Calculated properties

formula; symmetry; case; functional; remark; result; observed
Heusler Ni2VAl; -; -; DFT-PBEsol; -; "density of states within about 0.2 eV of the Fermi level 0.963 states/eV per atom; mean Fermi velocity 2.316 10⁵ m/s"; -
Zr3Te2; I4/mmm, No. 139; -; r2SCAN+D3(BJ); -; volume 25.4 Å³/atom; -
ordered GaCl0.5Br2.5; Pm, No. 6; -; HSE06+D3; -; volume 37.3 Å³/atom; -
C6H5IN2; P-1, No. 2; -; DSH; -; calculated smallest direct gap 3.468 eV; -
Pd5AuAgIn5; Cm, No. 8; (100) plane strained biaxially by +1%; DFT-PBEsol; -; "density of states within about 0.4 eV of the Fermi level 0.390 states/eV per atom; energy relative to the unstrained cell 2.167 meV/atom; mean in-plane stress, positive in tension 1.797 GPa"; -
WReS2Se2; P-6m2; -; r2SCAN+rVV10; -; density of states within about 0.2 eV of the Fermi level 0.376 states/eV per atom; -
lanthanum monogermanide; Cmcm, No. 63; -; PET-MAD-S 1.6 (machine-learned potential); -; bulk modulus 57 GPa; -
CV2; P-3m1, No. 164; uniaxial [0001] strain of +2.4%, laterally clamped; DFT-r2SCAN; -; calculated band gap 0.00 eV; unstrained VC0.5 (alloy, orthorhombic, Pbcn): band gap 0 eV (a metal, no gap)
Nb3VAu2; C2/m, No. 12; -; DFT-r2SCAN; -; "density of states within about 0.4 eV of the Fermi level 0.686 states/eV per atom; energy relative to the Amm2 order 1.006 meV/atom"; -
VPd5Te; P4/mmm, No. 123; uniaxial [001] strain of +1.5%, laterally clamped; DFT-PBEsol; -; "density of states within about 0.4 eV of the Fermi level 0.895 states/eV per atom; largest spin moment on one atom 1.540 μB; energy relative to the unstrained cell 2.072 meV/atom; uniaxial stress, positive in tension 2.877 GPa"; -
Ba3LaZn4; P4/mmm, No. 123; -; PET-OMat-S (machine-learned potential); -; "elastic constant C44 18.95 GPa; Poisson's ratio (Hill average) 0.219; longitudinal speed of sound in a polycrystal 3.026 km/s; transverse speed of sound in a polycrystal 1.816 km/s; elastic Debye temperature 187.3 K"; -
ordered InSe0.5S0.5; P-6m2, No. 187; (0001) plane strained biaxially by +2%, remaining dimensions unchanged; r2SCAN+D3(BJ); -; calculated band gap 0.70 eV; -
HfNi4S4; I-42m, No. 121; -; DFT-PBEsol; -; volume 16.0 Å³/atom; -
rutile stannic oxide; P42/mnm, No. 136; under uniaxial strain of +1.6% in the [110] direction; HISS; -; "calculated smallest direct gap 4.282 eV; energy relative to the unstrained cell 3.597 meV/atom; uniaxial stress, positive in tension 6.163 GPa"; unstrained SnO2 (P42/mnm): band gap 3.6 eV (bulk)
TiNi6Si; P4/mmm, No. 123; -; PET-OMat-S (machine-learned potential); -; bulk modulus 204 GPa; -
LaAu; Pnma, No. 62; -; AM05; doubtful: it includes the strain energy of another functional's geometry; formation energy -0.76 eV/atom; -
Fe4Pt; I4/m; spins up-up-down; MGGAC; -; largest spin moment on one atom 2.828 μB; -
Ba3TiO5; P-43m; -; DFT-PBEsol; without LO-TO splitting; highest zone-center phonon 751 cm-1; -
BaNiGe2; Cmcm; on the lattice of CaNiGe2; SOGGA; -; density of states within about 0.2 eV of the Fermi level 0.597 states/eV per atom; -
TlAg2BiCl6; R-3; -; DFT-PBEsol; -; calculated band gap 2.71 eV; -
K2PdH3Cl; Amm2, No. 38; -; DFT-HSE06; -; volume 20.0 Å³/atom; -
scheelite-type yttrium vanadate; -; under uniaxial strain of -1.5% in the [001] direction; DFT-r2SCAN; -; calculated band gap 3.11 eV; unstrained YVO4 (I41/amd): band gap 3.5 eV
Mo2AsP; Pmm2; -; MACE-MPA-0 (machine-learned potential); -; formation energy -0.42 eV/atom; -
C15 erbium dialuminide; -; (001) plane strained biaxially by +1.6%; DFT-PBEsol; doubtful; "density of states within about 0.2 eV of the Fermi level 2.470 states/eV per atom; spin polarisation near the Fermi level -76.02 %; energy relative to the unstrained cell 3.681 meV/atom"; -
VFe2; I4/mmm, No. 139; -; SevenNet-0 (machine-learned potential); without LO-TO splitting; highest zone-center phonon 249 cm-1; -
ordered Sn0.625Ge0.375O; P4mm, No. 99; (001) plane strained biaxially by -2.4%; rev-vdW-DF2; -; "lattice constant a 3.666 Å; lattice constant c 19.06 Å; density 6.090 g/cm³; mean distance to the nearest neighbour 2.139 Å; shortest distance from Sn to its first shell of neighbours 2.193 Å; longest distance from Sn to its first shell of neighbours 2.212 Å"; -
Fe3Co4Mn3; P3m1, No. 156; -; DFT-r2SCAN; -; formation energy 0.15 eV/atom; -
CsNaLiSb; P21/m, No. 11; -; DFT-PBEsol; -; mean distance from the Na site to its 14 nearest neighbours 3.837 Å; -
CuAuInAlTe4; I-4; -; DFT-HSE06; -; "lattice constant a 6.219 Å; lattice constant c 12.51 Å; density 6.264 g/cm³; mean distance to the nearest neighbour 2.649 Å; shortest distance from Au to its first shell of neighbours 2.738 Å; longest distance from Au to its first shell of neighbours 2.738 Å"; -
Co2NiAgAl4; Pmm2, No. 25; -; optB88-vdW; -; "density of states within about 0.2 eV of the Fermi level 0.452 states/eV per atom; largest spin moment on one atom 0.000 μB"; -
Sc2CuAl3; P3m1, No. 156; -; DFT-HSE06; -; calculated band gap 0.00 eV; -
NbW3S3Se5; P3m1, No. 156; at p = 2 GPa; r2SCAN+D3(BJ); -; "lattice constant a 3.263 Å; lattice constant c 24.87 Å; density 8.221 g/cm³; mean distance to the nearest neighbour 2.487 Å; shortest distance from W to its first shell of neighbours 2.415 Å; longest distance from W to its first shell of neighbours 2.527 Å"; -